{"formula": "hexagonal ordered W0.5Mo0.5Se2", "sg": "P-6m2, hexagonal", "case": "carriers: holes", "xc": "a model fitted to full electron-phonon transport (PBEsol, on bands fitted to HSE06's, with spin-orbit coupling)", "best power factor with holes, as a mean over directions, by a model fitted to full matrix elements [μW/(cm K²)]": 74}